{"formula": "gas-phase oxidative addition CuCp + SiH2Cl2 → CuH(SiHCl2)Cp", "xc": "ωB97X-D3(BJ)", "remark": "a species has a lower, rearranged form; a species is a high-lying triplet, not what would really form", "Hirshfeld charge of the copper atom in the product [e]": 0.31}
{"formula": "gas-phase oxidative addition CuCp + SiH4 → CuH(SiH3)Cp", "xc": "ωB97X-D3(BJ)", "remark": "a species has a lower, rearranged form; a species is a high-lying triplet, not what would really form", "Hirshfeld charge of the copper atom in the product [e]": 0.36}